We ran DFT (r2SCAN) on the vacancy-Si pair (V_O–Si_Al) in corundum (alumina) (q = +1) (remark: such values missed their lab check, which had only other elements) and found that its initial-state ΔBE(Al 2p) vs. defect-free crystal (single atom at r = 2.2 Å from defect center) is 0.48 eV, its initial-state ΔBE(Al 2p) vs. defect-free crystal (single atom at r = 2.4 Å from defect center) is 0.64 eV, its initial-state ΔBE(Al 2p) vs. defect-free crystal (single atom at r = 2.7 Å from defect center) is 0.50 eV and its initial-state ΔBE(Al 2p) vs. defect-free crystal (single atom at r = 3.2 Å from defect center) is 0.36 eV.